Computed values

Compound; Space group; System; Theory; Result
MgLaAg2Hg2; P-3m1; -; DFT (PBEsol); "stiffness matrix element C33 77.44 GPa; stiffness matrix element C44 3.42 GPa; νH 0.443"
Zn₃GaAlS₆; R3m, #160; -; r2SCAN+D3(BJ)-ATM; average volume per atom 19.2 Å3/atom
SnS; Cmc2₁, #36; -1.5% equibiaxial strain in (001); r2SCAN+rVV10; "E(ε) − E(0) 2.177 meV per atom; mean in-plane stress σ∥ (positive = tensile) -0.941 GPa"
PdP₂O₆; Pmna, #53; -; MACE-MPA-0 (machine-learned potential); heat of formation -1.89 eV atom⁻¹